Cs3LuF6 in Fm-3m
functional: PBEsol
formation energy from the elements: -3.28 eV/atom

InSeF in C2/m
functional: rev-vdW-DF2
lowest ω_opt(Γ) (< 0 if imaginary): 62.56 cm⁻¹

BaVH6 in R-3
functional: optB88-vdW+SOC
DOS within ~0.2 eV of EF: 0.634 states/eV per atom
largest local spin magnetic moment μ_spin: 1.051 Bohr magnetons
magnitude of the largest atomic orbital magnetic moment: 0.058 Bohr magnetons

Ga3Al5N7P in P3m1
functional: SG4
average volume per atom: 11.7 Å³/atom

ZrHfCu in P4/mmm
functional: optB86b-vdW
DOS within ~0.2 eV of EF: 0.568 states/eV per atom

KLaZr2O6 in C2/m
functional: SevenNet-l3i5+D3(BJ) (machine-learned potential)
remark: without LO-TO splitting
highest Γ-point phonon frequency: 753 cm⁻¹

Sn4FeAl2O in P-3m1
functional: PBEsol
formation energy from the elements: -0.05 eV/atom

andalusite (Al2SiO5)
functional: HSE06
theoretical E_gap: 6.83 eV
expt.: band gap = 9.2 eV (andalusite, 300 K, normal-incidence specular reflectance)

Li4RuO4 in I4/m
functional: PBEsol
formation energy from the elements: -1.58 eV/atom

W2HfS5Te in P3m1
functional: r2SCAN
DOS within ~0.2 eV of EF: 0.154 states/eV per atom

ScGeTe4 in Cmc21, external pressure of 1.5 GPa
functional: vdW-DF-cx
DOS within ~0.4 eV of EF: 0.412 states/eV per atom

CsSrCaO6Cl in R3
functional: HSE06
effective mass of electrons: 0.66 m_e